DFT results

HSE06 on r2SCAN+rVV10 geometries predicts that a free-standing (101) film of 4 cation layers cut from anatase (I41/amd) TiO2 (2×1 cell, with 2 × (O replaced by NH) on each face per 39 Å² cell) (remark: not checked against measurements; these methods wrongly put other TiO2 phases below rutile) has an energy relative to the bulk rutile (P42/mnm) phase and free NH3 and H2O at 0 K of 303.9 meV per cation and an energy of the parent bulk crystal relative to bulk rutile (P42/mnm) of -91.7 meV per cation.